Simulation summary

## Si(100)-(2×1):F with one F per dimer atom, etch step (*Ge)2(*GeF)SiF + F2(g) → (*Ge)(*GeF)SiF2 + *GeF (F2 breaking the Si-Ge back bond; Ge in place of three of the site's Si neighbours), 1.18 nm² cell
r²SCAN+rVV10 results
remark: not checked against measurements
reaction energy (from the separated reactants to the product): -6.60 eV

## the reaction HCOOH* → HCO* + OH* on Mo(110) precovered with 3.6 PF3 per nm², 1.12 nm² cell
RPBE//rev-vdW-DF2 results
remark: not checked against measurements
reaction energy (each species adsorbed separately): -1.70 eV

## SiH$_{3}$CH$_{3}$* → CH$_{3}$* + SiH$_{3}$* step on Si-terminated tetragonal-phase MoSi$_{2}$(112) at an Br pre-coverage of 6.5 nm⁻², 1.24 nm² cell
RPBE//rev-vdW-DF2 results
remark: not checked against measurements; the surface itself rearranges; the layer rearranges into a higher form than its reference, and a lower one may exist; the layer has a lower arrangement that the search missed
reaction energy (each species adsorbed separately): 0.76 eV

## bare Ag(111), etch step ClF3(g) → ClF2 (on 3 Ag) + F (on 3 Ag) (ClF3 breaking its Cl-F bond), 1.15 nm² cell
rev-vdW-DF2//r²SCAN+rVV10 results
remark: not checked against measurements
reaction energy (from the separated reactants to the product): -4.08 eV

## elementary step CH$_{3}$N(CH$_{2}$)CH$_{3}$* → CH$_{3}$N(CH$_{2}$)CH$_{2}$* + H* on the Al/Cu-terminated θ-CuAl$_{2}$(101) surface
RPBE//rev-vdW-DF2 results
remark: not checked against measurements
reaction energy (each species adsorbed separately): 0.52 eV

## a-Si$_{3}$N$_{4}$ surface at coverages of 4.3 nm⁻² for NH$_{2}$ and 4.3 nm⁻² for NH, etch step (*N)SiF3 + H2O(g) → *NH + SiF3(OH)(g) (H2O breaking the last Si-N back bond; once the site has reacted with 2 HF), at the Si that starts bonded to F at 1.57, F at 1.58, F at 1.59 and N at 1.68 Å, whose 1.68 Å bond breaks, 1.16 nm² cell
HSE06-D3(BJ)//r²SCAN+rVV10 results
remark: not checked against measurements; its edge-sharing tetrahedra may be unusually reactive; one patch of a glass that a learned potential made; one site of one small amorphous model; the reference surface relaxed to a lower form; the surface is metastable, as it has a lower form
reaction energy (from the separated reactants to the separated products): -0.35 eV

## reaction of 1,5-COD* with O* forming cyclo[CCH$_{2}$CH$_{2}$CHCHCH$_{2}$CH$_{2}$CH]* and OH* at Rh(100), cod: 1,5-cyclooctadiene
rev-vdW-DF2 results
remark: not checked against measurements
reaction energy (each species adsorbed separately): -0.40 eV

## dissociation of adsorbed SiIOCH$_{3}$ into adsorbed SiOCH$_{3}$ and adsorbed I on the Si-terminated (021) surface of ZrSi$_{2}$ (c < a < b setting)
rev-vdW-DF2 results
remark: not checked against measurements
reaction energy (each species adsorbed separately): -0.92 eV

## Al(CH$_{3}$CH(CH$_{2}$)CH$_{3}$)2* + ZrF$_{4}$* → Al(CH$_{3}$CH(CH$_{2}$)CH$_{3}$)2F* + ZrF$_{3}$* on Al-terminated D0_23 ZrAl$_{3}$(110)
RPBE//rev-vdW-DF2 results
remark: this method puts whole depositions too far uphill
reaction energy (each species adsorbed separately): 0.38 eV

## chlorinated m-HfO$_{2}$($\bar{1}$11) with 9.2 Cl/nm², ligand transfer Cl* + HI → I* + HCl, which hands I to a top Hf atom (originally bonded to 4 O and 3 Cl), 1.31 nm² cell
r²SCAN+rVV10 results
remark: not checked against measurements; a far lower form of the product probably exists; includes the strain of a crowded layer
reaction energy (from the separated reactants to the adsorbed products, before desorption): 0.99 eV

## Ge(111) capped by a monolayer of H, one on each topmost Ge, etch step (*Ge)GeCl3 + Cl(g) → *Ge• + GeCl4(g) (Cl• breaking the last Ge-Ge back bond), 1.25 nm² cell
HSE06-D3(BJ)//r²SCAN+rVV10 results
remark: not checked against measurements; without the halogen atom's spin-orbit coupling
reaction energy (from the separated reactants to the separated products, at the best site found): -0.74 eV

## reaction Ni(tmeda)Cl* → NiCl* + tmeda* on Al-terminated NiAl(100), tmeda: tetramethylethylenediamine
optB88-vdW//rev-vdW-DF2 results
remark: this method puts whole depositions too far uphill
reaction energy (each species adsorbed separately): 0.18 eV